DFT results

Cu (copper) (#225), Ag-Cl complex formed by replacing two Cu atoms with one Ag and one Cl, cell with 108 lattice sites, actual separation 3.50 Å, nominal site separation 3.57 Å, 4 mutual host neighbours by r²SCAN -> relaxation volume difference ΔΩ_rel (pair minus sum of isolated defects) 0.0 Å³, maximum displacement d_max of the host atoms 0.14 angstrom, Bader charge on Ag -0.19 e, shortest Ag-Cu interatomic distance 2.59 angstrom, offset Δr(Ag) from the lattice site 0.00 angstrom, Bader charge on Cl -0.61 e